MgO [Fm-3m], Os on Mg's site, charge +1, spin 1/2, about D4h symmetry by PBEsol on HSE06 geometries -> total magnesium spin population 0.02 electrons, total oxygen spin population 0.26 electrons, total osmium spin population 0.72 electrons